Computed values

## MgCoO$_{2}$ (space group R$\bar{3}$m), pressurized to 6 GPa
r2SCAN results
magnetic moment per atom: 0.75 μB per atom

## Co$_{6}$GeSi$_{2}$ (space group P$\bar{6}$2m)
PBE results
magnetic moment per atom: 0.58 μB per atom

## Hf2Ti2VN5 (space group I4/mmm), +2% biaxial strain in the (001) plane
PBEsol results
density of states within about 0.2 eV of the Fermi energy: 0.514 states/eV per atom
E(ε) − E(0): 16.30 meV atom⁻¹
average in-plane stress (tensile positive): 12.45 GPa

## ordered Sn$_{0.5}$Si$_{0.5}$O$_{2}$ (space group Cmmm), +0.8% [100] uniaxial strain
PBEsol results
lattice parameter a: 6.326 angstrom
b lattice parameter: 6.440 angstrom
c-axis lattice parameter: 2.945 angstrom
mass density: 5.835 g/cm^3
average nearest-neighbor distance ⟨d$_{NN}$⟩: 1.845 angstrom
shortest bond length from Si to its first coordination sphere: 1.774 angstrom